Computed values

Formula  System  Method  Remark  Result
protolytic elimination of CH₄ from Zn(CH₃)₂ + HCl to form Zn(CH₃)Cl in the gas phase  -  PBE0-D3(BJ)//ωB97X-D3(BJ)  the same calculation in ωB97M-V missed its lab check on activation energies  activation enthalpy at 298 K (from separated reactants, singlet path) 16.9 kJ/mol
aqueous conversion of [MoO₄]²⁻ to [MoO₃(C₂H₄O₂)(H₂O)]²⁻ by uptake of one neutral C₂H₆O₂ molecule  ligand, in any protonation state: ethylene glycol  ωB97M-V/SMD//B3LYP-D4 with 12 explicit outer waters  not checked against measurements, and ωB97M-V/SMD's mean absolute error on binding constants is 1.8 log units  log10 of the equilibrium constant at 25 °C -5.3; standard Gibbs energy of reaction at 25 °C 30.2 kJ/mol
first intermediate in the aqueous cleavage of the Sb-O bond of Sb(OH)2-OSb(OH)2 (a cluster model of the native oxide of a III-V compound of Sb) by water  3 further explicit waters, in pure water, associative path; at this point: adduct  ωB97M-V/SMD//B3LYP-D4  -  Sb-O Wiberg bond order (bond to the leaving group) 0.69; intrinsic atomic orbital charge on the central Sb 1.60 e; intrinsic atomic orbital charge on the leaving O -0.98 e
vacuum-separated HfO₂ (101) slab containing 6 cation planes and constructed from the tetragonal structure (space group P42/nmc)  indexed on a 3.6 × 3.6 × 5.2 Å cell, 1×2 cell, bare, doped with 1 Si for Hf per 89 Å² cell, dopants in the outermost cation layer  one-shot HSE06 on r2SCAN+rVV10 orbitals and geometries  the same calculation in r2SCAN+rVV10 missed its lab check; the doped film is only metastable  segregation energy from the film's middle (negative if favorable) -0.466 eV per Si
polar orthorhombic (Pca21) ZrO2 with Mg on 3.12% of the cation sites and compensating vacancies on 1.56% of the O sites  (111) film at -2% biaxial strain, one quasi-random Zr31MgO63 cell, uniform polarization reversal with oxygen crossing the cation planes, through Pbcm  r2SCAN+rVV10  -  volume per cation site (at the transition state) 32.64 Å³; computed band gap (at the transition state) 3.8 eV
monoclinic Ga₂O₃  substitutional Cu impurity at the Ga site (Cu_Ga), charge +1, spin 3/2, on the Ga site with 6 O at a mean 2.00 Å, about Cs symmetry, nucleus: Ga with 4 O at 1.82 to 1.89 Å, 3.4 Å from the atom with the most spin, mean of 2 alike  DD-PBE0 on HSE06 geometries  the isotropic part lacks core polarization  isotropic ⁶⁹Ga hyperfine coupling a -15.7 MHz; axial ⁶⁹Ga hyperfine coupling b (A∥ = a + 2b) 0.61 MHz
the reaction Si3H8* + Cl* → SiH3SiH2SiH2* + HCl* on Si-terminated NbSi2(10-12)  -  RPBE//rev-vdW-DF2  not checked against measurements  reaction energy (each species adsorbed separately) 0.57 eV
wurtzite GaN with Mg on 33.3% of the cation sites and Ta on 16.7% of the cation sites  stress-free, one quasi-random Ga24Mg16Ta8N48 cell, uniform polarization reversal through the layered hexagonal structure  DFT (LDA)  not checked against measurements  switching barrier 93.9 meV per formula unit; energy of the reversed state relative to the start, with the dopants left in place -8.8 meV per formula unit; spontaneous polarization (half the charge switched along c) 119.2 μC/cm²
surface dissociation step Co(C₂H₅)Cl* + * → Co(C₂H₄)Cl* + H* on Al/Co-terminated CoAl(110)  -  harmonic transition-state theory on optB88-vdW//rev-vdW-DF2  the same calculation in rev-vdW-DF2 missed its lab check on barriers; the program warned about an electronic state; the barrier may be too low, as DFT didn't follow the whole path  log10 of the forward rate constant in s⁻¹ (200 °C) 6.2; log10 of the forward rate constant in s⁻¹ (300 °C) 7.1; log10 of the forward rate constant in s⁻¹ (400 °C) 7.7; log10 of the backward rate constant in s⁻¹ (300 °C, per site at unit coverages) 4.1
Ti-doped InGaZnO₄ (R3m, 11.1% of Zn sites substituted, 1.4×10²¹ cm⁻³)  crystalline, separate Ga and Zn layers, periodic dopants (q = 0), undoped r2SCAN cell, w/o SOC  DFT (r2SCAN)  not checked against measurements; dopant states pin the Fermi level, so the carrier count is an estimate  magnetic moment per dopant 0.81 μB; magnetic moment on Ti 0.70 μB; magnetic moment on Ti's neighbors -0.02 μB
the reaction CH3NH* → CH3* + NH* on Mo(110)  -  rev-vdW-DF2  -  C-N distance in the transition state (breaking bond) 1.95 Å; magnitude of the transition state's imaginary frequency (rigid slab) 624 cm-1; net Bader charge on the adsorbate in the transition state -0.77 e; zero-point correction to the forward barrier -0.14 eV
bare amorphous InGaZnO4  F atom (bonded to W, and to Zn of the surface) of intact adsorbed WF6, coverage 0.86 per nm²  r2SCAN+rVV10  one small patch, and a learned potential made the glass; partly dissociated, with a bond stretched by over 18%; a bond of the surface opens  bond length F-W 2.05 Å; bond length F-Zn (to the surface) 2.19 Å; height above the adsorbate-free surface's top heavy atom -0.5 Å
o-Hf₀.₅Zr₀.₅O₂ (Pca2₁, polar)  in-plane cell vectors of the polar phase's (111) plane scaled by -1% biaxial strain, own orientation of lowest energy, one special quasi-random Hf₁₆Zr₁₆O₆₄ cell  DFT (PBEsol)  not checked against measurements  energy relative to the polar Pca21 film 0.0 meV per formula unit
gaseous CF3Cl  name: chlorotrifluoromethane  B2GP-PLYP-D3(BJ)//ωB97X-D3(BJ)  -  vertical ionization energy 12.99 eV; adiabatic ionization energy 12.22 eV
Ge–Si bond cleavage in Ge(SiH₃)(OH)₂-SiH₃ (a cluster model of SiGe) by HF₂⁻ in aqueous solution  3 additional explicit H₂O, etchant at 1 mol L⁻¹, associative reaction path  ωB97M-V/SMD//B3LYP-D4  this method missed its lab check  Gibbs energy of the reactant complex relative to the separated reactants (25 °C) 17.2 kJ/mol; Gibbs energy of the first transition state relative to the separated reactants (Ge-F forms, 25 °C) 48.6 kJ/mol; Gibbs energy of the first intermediate relative to the separated reactants (adduct, 25 °C) 25.3 kJ/mol; Gibbs energy of the second transition state relative to the separated reactants (Ge-Si breaks, 25 °C) 131.7 kJ/mol; Gibbs energy of the second intermediate relative to the separated reactants (with the bond broken and a new group on the center, 25 °C) 123.4 kJ/mol; Gibbs energy of the third transition state relative to the separated reactants (H transfer, 25 °C) 128.1 kJ/mol
Mg-doped rutile TiO₂ with 1 Mg replacing Ti and 1 O vacancy per 8 formula units  lowest-energy config. found, fully strained (101) epi film on IrO₂, SG P1  r2SCAN+rVV10  not checked against measurements; for one orientation of the dopants  strain energy relative to the stress-free cell 12.5 meV per formula unit; mean in-plane stress (positive if tensile) -4.0 GPa; strain imposed on the film's plane through the basal lattice constant (positive if tensile) -2.72 %; strain imposed on the film's plane through lattice constant c (positive if tensile) 5.99 %